Simulation summary

When an In atom (neighbours O at 2.10, 2.17 and 2.28 Å; nearest metal Zn at 3.33 Å; 2.19 Å from the defect) with the most spin in its sphere at an O vacancy holding one H (charge 0; as H on metal; the missing O was bonded to 2 In and 1 Zn; nearest metals Zn at 1.9 Å, In at 2.2 Å, In at 2.2 Å, In at 3.2 Å and Zn at 3.2 Å) in amorphous InGaZnO4 of low density (5.53 g/cm³) is calculated with DFT-r2SCAN (remark: not checked against measurements; a learned potential made the glass; it may ionize in a larger cell; this method's Ga and In couplings were 30 to 70% too small in two measured radicals; the isotropic part lacks core polarization; this form is never the stable one in HSE06), the isotropic ¹¹⁵In hyperfine coupling is 8593 MHz, the principal ¹¹⁵In hyperfine value (smallest in size) is 8519 MHz, the principal ¹¹⁵In hyperfine value (middle in size) is 8520 MHz and the principal ¹¹⁵In hyperfine value (largest in size) is 8740 MHz.

When Br atom elimination from SiOBr$_{2}$ upon gas-phase electron capture to leave the SiOBr⁻ anion is calculated with r²SCAN-D4//ωB97X-D3(BJ) (remark: not checked against measurements), the thermochemical threshold energy at 0 K is 0.49 eV.

We ran r²SCAN+rVV10//rev-vdW-DF2 on the reaction Mo((CH3)3CN)2Cl* → Mo((CH3)3CN)2* + Cl* on Mo(110) (remark: the same calculation in rev-vdW-DF2 missed its lab check; the barrier may be too low, as DFT didn't follow the whole path) and found that its activation barrier from the adsorbed reactant is 0.11 eV.

We ran DFT-HSE06 on wurtzite Al0.75Sc0.25N with Ca on 2.08% of the cation sites and Si on 2.08% of the cation sites (stress-free, one quasi-random Al34Sc12SiCaN48 cell) (remark: not checked against measurements) and found that its lattice constant a is 3.228 Å and its lattice constant c is 5.018 Å.

When the Sb$_{\mathrm{As}}$ defect in InAs is calculated with r²SCAN+rVV10 with HSE06 band edges (remark: this method missed its lab check), the only stable charge is 0.00 e.

We ran DFT-r2SCAN on an In atom (bonded to 6 O; 3.90 Å from the defect) at interstitial H (charge -1; as H on metal; nearest metals Ga at 1.5 Å, Ga at 3.0 Å, In at 3.0 Å, Ga at 3.1 Å and Ga at 3.2 Å) in amorphous InGaO_x (In/Ga = 3/1) (remark: not checked against measurements; a learned potential made the glass; usually not the lowest form at this charge; without the cell's charged background, about 0.2 eV higher per unit of positive charge; with the core hole its sign may differ) and found that its initial-state In 1s binding-energy shift (relative to its element's mean in the defect-free film) is -0.23 eV and its initial-state In 1s binding-energy shift (relative to the same atom without the defect) is -0.21 eV.

We ran r²SCAN+rVV10//rev-vdW-DF2 on the reaction Ru(hfac)2(CO)* → Ru(hfac)2* + CO* on Ru(0001) (hfac: hexafluoroacetylacetonate) (remark: this method puts whole depositions too far uphill) and found that its reaction energy (each species adsorbed separately) is -0.28 eV.

We ran ωB97M-V//r²SCAN+rVV10 on Si$_{2}$H$_{6}$ on an initially clean TiO$_{2}$(101) surface, anatase polymorph (adsorbed as the whole molecule, 0.86 per square nanometre) (remark: not checked against measurements; at best metastable, as a reacted form is lower in r2SCAN+rVV10) and found that its adsorption energy (negative if bound) is -0.62 eV.

When a free-standing fluorite (Fm-3m) CeO$_{2}$(110) slab with 8 cation layers (surface loading of 4 HF for every 42 Å² of each face) is calculated with PBEsol on r²SCAN+rVV10 geometries (remark: not checked against measurements; sensitive to the arrangement of H), the magnitude of the difference between its faces' vacuum levels is 0.01 eV.

When an O atom (bonded to O of the surface; accepting 2 H bonds from O) of adsorbed atomic O on 4H-SiC(0001) surface whose top silicon atoms each carry one chemisorbed OH (coverage = 1.02/nm2) is calculated with r²SCAN on r²SCAN+rVV10 geometries (remark: an idealized termination; at best metastable, as a reacted form is lower; less sure, as electrons probably drifted into a level that the hole pulls down), the Bader charge of O (with the core hole, counting its charge) is -0.23 e and the adsorbate's gain of Bader electrons with the core hole (which overstates the charge transfer) is 0.72.

When the gas-phase reaction Sb(NEt2)3 → SbH(NEt2)2 + EtN=CHMe is calculated with PBE0-D3(BJ) (remark: not checked against measurements), the activation enthalpy at 298 K (one step) is 241.2 kJ/mol and the activation entropy at 298 K and 1 bar (one step) is -7 J/(mol K).

We ran DFT-PBEsol on the band of the Si-C stretch of CH3 bonded to Si (mixed with the wag of SiH2 bonded to C and Si; one mode per cell) at the reacting site before the step SiH2CH3* → SiH* + CH4(g) (at two bonded surface atoms (Si-SiH2CH3 and Si-H)) on otherwise hydrogen-terminated Si(110) surface (cell covering 1.3 square nanometres) (remark: not checked against measurements) and found that its infrared intensity (per cell, field normal to the surface) is 13 km/mol.

We ran LAK on r²SCAN geometries on monoclinic β-Ga$_{2}$O$_{3}$ (C2/m) with 8.33% of the Ga atoms replaced by Mo (3.2×10²¹ cm⁻³) (periodically repeated neutral dopants, site with 6 O neighbors, r2SCAN lattice constants of the pristine host, no SOC) (remark: not checked against measurements) and found that its shift of the valence band edge on doping (aligned at the host's cores) is -0.074 eV, its spectral weight kept by the valence band edge is 96 %, its share of the valence band edge on Mo is 0.3 %, its spin splitting of the valence band edge (minority minus majority) is 0.042 eV, its shift of the conduction band edge on doping (aligned at the host's cores) is 0.252 eV and its spectral weight kept by the conduction band edge is 93 %.

When Pb single atom on pristine 1T-phase HfS$_{2}$ monolayer, free-standing is calculated with HSE06+rVV10 on r²SCAN+rVV10 geometries (remark: the same calculation in r2SCAN+rVV10 missed its lab check; may not be converged), the energy relative to the free atom (at the transition state for passing through) is 3.01 eV.

When interstitial C near SiO$_{2}$ on the (0001) and (000-1) faces of 4H-SiC (3.3 Å into the amorphous SiO2 from interface 1, the Si face, (0001), of 4H-SiC against SiO2, bonded to 1 O + 1 Si at charge +2, bonded to 1 O + 2 Si at charge -2) is calculated with DFT-HSE06 (remark: one site in one model; includes a wider rearrangement of the stack; this method missed its lab check; includes rebonding), the vertical level above valence band of 4H-SiC (charge -1 to 0) is 0.82 eV, the relaxation energy after the vertical transition (charge -1 to 0) is 1.89 eV and the mass-weighted displacement ΔQ between the charge states (0/-1) is 4.9 amu^½ Å.

We ran r²SCAN+rVV10 on a WS$_{2}$ monolayer on a polar CuInP$_{2}$Se$_{6}$ monolayer (2×2 on 1×1 supercell, polar layer strained to match, polarization pointing away from WS$_{2}$, which sits on the Cu-free side) (remark: not checked against measurements) and found that its valence band offset (WS2's edge minus the polar layer's) is 0.022 eV, its valence band edge of WS2 relative to the vacuum below the polar layer is -5.499 eV, its conduction band offset (WS2's edge minus the polar layer's) is 0.436 eV and its conduction band edge of WS2 relative to the vacuum below the polar layer is -3.579 eV.

We ran rev-vdW-DF2 on CH$_{3}$(ads) on Si-terminated TiSi$_{2}$(111), C54 phase and found that its zero-point energy change on adsorption is 0.15 eV, its net Bader charge on the adsorbate is -0.66 e, its work function change on adsorption (one adsorbate per 1.36 nm²) is -0.23 eV and its highest harmonic wavenumber of the adsorbate is 3027 cm-1.

We ran DFT-r2SCAN on Nb on Si's site in zinc-blende SiGe (space group F-43m) (an ordered alloy, net spin 1 μB at charge 0 and 2 μB at charge -1) (remark: such energies were too low in their lab check) and found that its vertical emission energy if radiative (electron capture at charge 0) is 0.50 eV, its vertical photoionization energy (electron release from charge -1) is 0.55 eV, its vertical emission energy if radiative (hole capture at charge -1) is 0.22 eV and its vertical photoionization energy (hole release from charge 0) is 0.28 eV.

We ran DFT-r2SCAN on a Zn atom (bonded to 3 O and 1 H; to 4 O without the defect; 1.72 Å from the defect) at an O vacancy holding two H (charge 0; as two H on metals; the missing O was bonded to 1 In, 1 Ga and 2 Zn; nearest metals Zn at 2.0 Å, Zn at 2.0 Å, Ga at 2.5 Å, In at 2.8 Å and Zn at 3.1 Å) in amorphous In-Ga-Zn oxide (In:Ga:Zn = 2:1:2) (remark: such values missed their lab check; a learned potential made the glass; includes a lasting rearrangement of the glass) and found that its quadrupole coupling C_Q of ⁶⁷Zn is -14.7 MHz and its field-gradient asymmetry η is 0.29.

We ran DFT-r2SCAN on a Zn atom (bonded to 3 O and 1 H; to 4 O without the defect; 1.68 Å from the defect) at an O vacancy holding two H (charge +2; as one H on metal and a hydroxyl; the missing O was bonded to 1 In, 1 Ga and 1 Zn; nearest metals Zn at 1.7 Å, Ga at 2.0 Å, In at 2.8 Å, Zn at 3.3 Å and Zn at 3.3 Å) in amorphous indium gallium zinc oxide with an atomic ratio of In:Ga:Zn = 5:1:6 (remark: such values missed their lab check; a learned potential made the glass) and found that its quadrupole coupling C_Q of ⁶⁷Zn is -18.7 MHz and its field-gradient asymmetry η is 0.24.

We ran ωB97M-V without VV10//ωB97X-D3(BJ) on gaseous GaH3(OH2) (name: aquatrihydridogallium) and found that its dipole moment is 3.68 D.

When the Os$_{\mathrm{Si}}$ defect in α-quartz SiO$_{2}$ (charge +1, spin 1/2, about C2 symmetry, nucleus: Si with 4 O at 1.59 to 1.67 Å, 3.18 Å from the atom with the most spin, mean of 2 alike) is calculated with DFT-HSE06 (remark: the isotropic part lacks core polarization), the principal ²⁹Si hyperfine value (smallest in size) is 0.03 MHz, the principal ²⁹Si hyperfine value (middle in size) is 0.28 MHz and the principal ²⁹Si hyperfine value (largest in size) is -1.68 MHz.

We ran ωB97M-V//ωB97X-D3(BJ) on the formation of the B(NH$_{2}$)$_{2}$⁺/H⁻ ion pair in electron collisions with free BH(NH$_{2}$)$_{2}$ molecules (remark: not checked against measurements) and found that its thermochemical threshold energy at 0 K is 9.50 eV.

We ran r²SCAN-D4//PBE0-D3(BJ) on the gas-phase reaction Mn(EtCp)2 + HF → Mn(EtCp)F + EtCpH (remark: not checked against measurements; a ground state's spin is unsure; the products need a change of spin; the barrier from the reactants' complex may be much higher) and found that its activation enthalpy at 298 K (one step, from separated reactants) is 95.2 kJ/mol.

When the reaction [C2H3O2]* + MoO2Cl2 → Cl* + [C2H3O2]MoO2Cl at a full inhibitor layer of acetic acid (bound by AcOH + NH2* → C2H3O2* + NH3; 4.3 per nm²), less one molecule per cell, on NH$_{2}$/NH-terminated amorphous Si$_{3}$N$_{4}$ (4.3 NH$_{2}$/nm², 4.3 NH/nm²) (cell footprint 1.16 nm²) is calculated with HSE06-D3(BJ)//r²SCAN+rVV10 (remark: not checked against measurements; from a constrained structure, not a true saddle; its edge-sharing tetrahedra may be unusually reactive; one patch of a glass that a learned potential made; the slab has a lower form), the transition-state energy (relative to the separated reactants) is 0.48 eV and the activation barrier (from the adsorbed state) is 1.89 eV.

We ran ωB97X-D3(BJ) on gaseous Ga(NH3)⁻ (triplet, in loosely held pieces, anion of: amminegallium) and found that its Ga-N distance is 3.284 Å.

When gaseous Si(NSi2H6) (name: (disilylamido)silicon) is calculated with ωB97X-D3(BJ), the zero-point energy is 1.570 eV.

We ran PBE0-D3(BJ)//ωB97X-D3(BJ) on the gas-phase ion-pair formation e⁻ + YMe2(OH) → YMe(OH)⁺ + CH3⁻ + e⁻ (remark: not checked against measurements) and found that its thermochemical threshold energy at 0 K is 8.39 eV.

When the reaction RhI2* → RhI* + I* on Rh(111) is calculated with harmonic transition-state theory on RPBE//rev-vdW-DF2 (remark: the saddle has no imaginary mode on a rigid slab), the log10 of the forward rate constant in s⁻¹ (200 °C) is 9.1, the log10 of the forward rate constant in s⁻¹ (300 °C) is 9.7, the log10 of the forward rate constant in s⁻¹ (400 °C) is 10.1 and the log10 of the backward rate constant in s⁻¹ (300 °C, per site at unit coverages) is 11.7.

We ran PBE0-D3(BJ) on gaseous Li(dmp) (dmp: 3-dimethylaminopropyl) and found that its Li-C distance (centre to ligand) is 1.990 Å, its Li-N distance (centre to ligand) is 2.013 Å, its intrinsic atomic orbital charge on the central Li is 0.76 e and its Bader charge on the central Li is 0.88 e.

We ran RPBE + defect scattering theory on off-center C on W's site in W5Si3 (space group I4/mcm) (the 4b W site) (remark: not checked against measurements; may not be converged with the cell's size; spin-orbit coupling would change it) and found that its residual resistivity in the dilute limit (averaged over directions) is 47.0 μΩ cm per at.%.

When interstitial W in α-SnO (space group P4/nmm) is calculated with DFT-HSE06 (remark: an unsure finite-size correction; a lower state may be missing; spin-orbit coupling matters here, and is left out; less sure for a partly filled d or f shell; this method missed its lab check), the transition level above valence band (+1/0) is 0.28 eV and the transition level below conduction band (+1/0) is 0.06 eV.